Q: What does DFT-r2SCAN give for interstitial oxygen near the interface between amorphous HfO₂ and the underlying amorphous Al₂O₃ (a-HfO₂ side, 3.1 Å from interface 1, nearest neighbors 2 Hf and 1 O (q = +2), 3 Hf (q = -2)) (remark: one site in one model; shallow levels aren't counted; includes a wider rearrangement of the stack; the defect moves or rebonds away from this site)?
A: The stable charge with the Fermi level at the VBM of amorphous HfO2 is 0.00 e and the stable charge with the Fermi level at the CBM of amorphous HfO2 is -2 e.

Q: What does LAK on r²SCAN geometries give for an O atom (of a hydroxyl; neighbours Ga at 2.03 Å (which has 5 O), Zn at 2.09 Å (5 O), Ga at 2.10 Å (4 O); H at 1.009 Å; 1.01 Å from the defect) at interstitial H (charge -1; as a hydroxyl; nearest metals Ga at 2.3 Å, Ga at 2.4 Å, Ga at 2.4 Å, Zn at 2.7 Å and Ga at 3.1 Å) in amorphous Ga-Zn oxide (Ga:Zn = 5:1) (remark: such values missed their lab check; a learned potential made the glass; metals trap two of the electrons; includes a lasting rearrangement of the glass)?
A: The quadrupole coupling C_Q of ¹⁷O is 5.29 MHz and the field-gradient asymmetry η is 0.57.

Q: What does PBEsol on HSE06 geometries give for a Mg dopant on a Hf site (Mg(Hf)) in ferroelectric orthorhombic HfO₂ (charge -1, spin 1/2, about C1 symmetry, nucleus: Mg with 6 O at 2.10 to 2.22 Å, part of the defect, 2.11 Å from the atom with the most spin) (remark: this charge is never the stable one; the electron may be partly the host's own)?
A: The quadrupole coupling eQVzz/h of ²⁵Mg is 5.10 MHz and the net spin on the atom (in its Voronoi cell) is -0.004 electrons.

Task: estimate the RPBE on r²SCAN geometries result for one impact of a neutral 5 eV Cl atom on uncovered Ru(0001) substrate (perpendicular incidence, nominal impact point 0.1 Å from the topmost Ru, incidence axis 0.10 Å from Ru in the top layer and 1.48 Å from Ru 2.0 Å below that layer, Ts = 0 K) (remark: not checked against measurements; one trajectory, not a mean).
Answer: lasting energy change (of the relaxed slab holding the Cl and whatever left it, at rest, over the untouched slab and the free projectile) -3.33 eV